Calculated properties

According to HSE06 hybrid DFT, a Mg-on-Sr substitution in scheelite-type strontium molybdate (sublattice concentration 1/4) has a substitution energy of 2.5 eV. At the AM05 level, a Sn-on-Tl substitution in TlLi3 [Fm-3m, no. 225] (sublattice concentration 1/8) (remark: doubtful: it includes the strain energy of another functional's geometry) shows a substitution energy of -0.7 eV. According to r²SCAN+rVV10, a S-on-As substitution (site 1 of 2) in In4NAs3 [Amm2, no. 38] (sublattice concentration 1/12) (remark: doubtful: it includes the strain energy of another functional's geometry) has a substitution energy of -1.2 eV. According to DFT (PBEsol), a vanadium-on-Ru substitution in Al3Ru2 [I4/mmm, no. 139] (sublattice concentration 1/10) has a substitution energy of 1.5 eV. At the r²SCAN+rVV10+SOC level, a Sn-on-Ga substitution in GaCoFeHf [F-43m, no. 216] (sublattice concentration 1/8) (remark: doubtful: it includes the strain energy of another functional's geometry) shows a substitution energy of 0.8 eV. At the MACE-MPA-0 (machine-learned potential) level, a Hf-on-Sc substitution (next to 12 Al, 1 La and 3 Sc) in Al8Sc3La [P3m1, no. 156] (sublattice concentration 1/9) shows a substitution energy of 0.3 eV. According to HSE06 hybrid DFT, Mo substituting for In in CuInTe2 [I-42d] (1 in 8) has a substitution energy of 2.7 eV. According to MACE-MPA-0 (machine-learned potential), a La-on-Sr substitution in SnAu4Sr [F-43m, no. 216] (sublattice concentration 1/4) has a substitution energy of -0.2 eV. At the r²SCAN+rVV10 level, Hf substituting for Sb in SbFeO2F2 [C2/c] (1 in 6) (remark: doubtful: it includes the strain energy of another functional's geometry) shows a substitution energy of -4.7 eV. According to r2SCAN meta-GGA, a N-on-O substitution in H2Cu3O2F4 [P21/c, no. 14] (sublattice concentration 1/8) (remark: not the ground state) has a substitution energy of 3.7 eV. According to SevenNet-0 (machine-learned potential), Ta substituting for Ti (site 1 of 5) in TiAl [P3m1] (1 in 20) has a substitution energy of 0.2 eV. According to rVV10, an As-on-Se substitution (site 1 of 3) in Sn4ZrS7Se3 [P3m1, no. 156] (sublattice concentration 1/9) has a substitution energy of 1.5 eV. At the DFT-LDA level, a Pb-on-Au substitution in AuK2P [Cmcm, no. 63] (sublattice concentration 1/8) (remark: doubtful: it includes the strain energy of another functional's geometry) shows a substitution energy of 1.5 eV. According to HSE06 hybrid DFT, a Pb-on-In substitution in D022 InPd3 (sublattice concentration 1/8) has a substitution energy of 0.7 eV. According to rVV10, an Ir-on-Te substitution in hexagonal gallium telluride (sublattice concentration 1/16) has a substitution energy of 2.6 eV. At the rVV10 level, a Te-on-S substitution (site 1 of 2) in tin monosulfide [P4/m, no. 83] (sublattice concentration 1/16) shows a substitution energy of 0.8 eV. At the r2SCAN meta-GGA level, Cd substituting for Al (next to 1 As and 3 P) in Al6P5As [C222] (1 in 24) shows a substitution energy of 2.2 eV. According to HSE06 hybrid DFT, a Ni-on-Au substitution in AuRuTa [I4mm, no. 107] (sublattice concentration 1/9) has a substitution energy of 0.3 eV. According to SOGGA, a Ni-on-Rh substitution (next to 8 Rh and 4 Ru) in Rh5Ru4 [I4/mmm, no. 139] (sublattice concentration 1/15) (remark: doubtful: it includes the strain energy of another functional's geometry) has a substitution energy of 0.3 eV. According to HSE06 hybrid DFT, a Ga-on-vanadium substitution in D022 vanadium trialuminide (sublattice concentration 1/9) has a substitution energy of 3.3 eV. At the HSE06 hybrid DFT level, an Ir-on-In substitution in pyrochlore indium disilicate (sublattice concentration 1/8) shows a substitution energy of 3.4 eV. According to optB86b-vdW, a Br-on-Se substitution in ZrAg3KSe4 [P-43m, no. 215] (sublattice concentration 1/16) (remark: doubtful: it includes the strain energy of another functional's geometry) has a substitution energy of 0.7 eV. According to AM05, a Sb-on-S substitution (site 2 of 2) in scandium(III) sulfide [Fddd, no. 70] (sublattice concentration 1/24) (remark: doubtful: it includes the strain energy of another functional's geometry) has a substitution energy of 3.4 eV. At the r²SCAN+SOC level, a Sn-on-Al substitution in AlPt3 [Pm-3m, no. 221] (sublattice concentration 1/8) (remark: doubtful: it includes the strain energy of another functional's geometry) shows a substitution energy of 1.4 eV.